Crystal	Space group	Case	Theory	Remark	Mean phonon-defect scattering rate from the mass change alone (0.5 THz) [ns⁻¹]	Mean phonon-defect scattering rate from the mass change alone (1 THz) [ns⁻¹]	Mean phonon-defect scattering rate from the mass change alone (1.5 THz) [ns⁻¹]	Mean phonon-defect scattering rate from the mass change alone (2 THz) [ns⁻¹]	Mean phonon-defect scattering rate from the mass change alone (3 THz) [ns⁻¹]	Mean phonon-defect scattering rate from the mass change alone (4 THz) [ns⁻¹]
ZnInGaO4	R3m	substitutional silver on the indium site, ordered model, neutral, 2 unpaired electrons, 1e20 defects/cm³	r2SCAN + T-matrix and Boltzmann transport	this method missed its lab check; leaves out scattering by the defect's spin or reorientation; the change in the bonds probably reaches beyond the atoms calculated; the real, disordered material conducts heat much less well	5.9e-05	0.00095	0.0053	0.016	2.1	0.43